Simulation summary

Compound; System; Functional; Remark; ⁹¹Zr quadrupole coupling constant CQ [MHz]; net unpaired spin inside the atomic Voronoi polyhedron [electrons]
monoclinic ZrO2; Sr–Ta defect pair (SrZr–TaZr), charge 0, spin 1/2, about C1 symmetry, nucleus: Zr with 7 O at 2.04 to 2.24 Å, 3.13 Å from the atom with the most spin; r²SCAN on HSE06 geometries; this charge is never the stable one; -23.8; -0.004